With rVV10, we obtain for Si3O4 (P21/c) a lowest optical phonon at the zone centre (negative if imaginary) of 142.8 cm⁻¹.